Crystal	Space group	System	Theory	Remark	Result
amorphous HfO2 sandwiched between TiN(001) electrodes	-	mean line of the regular Hf atoms 3 to 5.5 Å from the metal in the amorphous HfO2 in a stack	PBEsol on r2SCAN geometries	one small model of the interface; the stack has a lower, rebuilt form; the frozen core made Hf's shifts 21% too large in test molecules	standard deviation over atoms of the initial-state Hf 4f shift 0.35 eV
orthorhombic NiSi	#62	MnP-type phase, lattice parameters b < a < c, strained equibiaxially in tension parallel to (001), stress-free along the normal	GGA-PBEsol	the structure may change to another form before the highest stress; not well converged with the k-mesh, so an early peak may not be real	mean in-plane true stress (at 9.5% biaxial strain) 13.9 GPa; mean in-plane true stress (at 10% biaxial strain) 14.0 GPa; mean in-plane true stress (at 12% biaxial strain) 15.4 GPa; mean in-plane true stress (at 14% biaxial strain) 15.5 GPa; mean in-plane true stress (at 14.5% biaxial strain) 15.6 GPa; mean in-plane true stress (at 15% biaxial strain) 15.5 GPa
In-Ga-Zn oxide (amorphous, 5:1:6 metal atomic ratio)	-	O atom (bonded to 1 In and 3 Zn; 3.07 Å from the defect) at interstitial H (charge +1; as a hydroxyl; nearest metals Zn at 2.2 Å, Zn at 2.5 Å, In at 2.6 Å, In at 2.7 Å and Ga at 2.9 Å)	HSE06 on r2SCAN geometries	such values missed their lab check; a learned potential made the glass	quadrupole coupling C_Q of ¹⁷O 3.66 MHz
amorphous In-Ga-Zn oxide (In:Ga:Zn = 5:1:3)	-	In atom (with a share of the trapped electrons; neighbours O at 2.11, 2.16, 2.25 and 2.41 Å; nearest metal In at 2.87 Å; 3.38 Å from the defect) at interstitial H (charge -1; as a hydroxyl; nearest metals Zn at 2.6 Å, In at 2.8 Å, In at 2.9 Å, In at 3.1 Å and In at 3.1 Å)	LAK ΔSCF on r2SCAN geometries	not checked against measurements; a learned potential made the glass; metals trap two of the electrons, and in HSE06 such forms are almost never as stable as charge +1; includes a lasting rearrangement of the glass; without the cell's charged background, about 0.2 eV higher per unit of positive charge	core-level In 3d binding-energy shift (relative to its element's mean in the defect-free film) -0.25 eV
sublimation 1/2 Al2(tBu)4(CH5N2)2(s) → AlC9H23N2(g) (CH5N2 has SMILES C[N-]N)	-	P21/c molecular crystal, primitive cell of 2 formula units, disorder represented by an ordered model	PBE0-D4//rev-vdW-DF2	the same calculation in rev-vdW-DF2 missed its lab check on differences between like compounds	static sublimation energy (no vibrations) 154.8 kJ/mol; sublimation enthalpy at 298 K (estimated as the static energy minus 2RT) 149.8 kJ/mol
non-crystalline SiO2 with 4.1 surface OH groups per square nanometer	-	reaction O-H* + MoOCl4 → O-MoOCl3* + HCl at a full inhibitor layer of acetic acid (bound by AcOH + OH* → C2H3O2* + H2O; 3.4 per nm²), simulation cell cross-section 1.45 nm²	HSE06-D3(BJ)//r2SCAN+rVV10	not checked against measurements; one patch of a glass that a learned potential made; the slab has a lower form	reaction energy (from the separated reactants to the adsorbed products) 0.17 eV
bare Rh(111) surface	-	C atom (bonded to H and 2 C, and to Rh of the surface) of intact adsorbed acetylacetone (enol), coverage = 1.01/nm2	r2SCAN on r2SCAN+rVV10 geometries	-	Bader charge of C (ground state) -0.10 e; Bader charge of C (with the core hole, counting its charge) -1.15 e; adsorbate's gain of Bader electrons with the core hole (which overstates the charge transfer) 0.83
reaction CH3CH(CH)NCHCNC(CH2)CH2* + O* → CH3CH(C)NCHCNC(CH2)CH2* + OH* on the Ni(111) surface	-	-	RPBE//rev-vdW-DF2	-	activation barrier from the separately adsorbed reactants 1.34 eV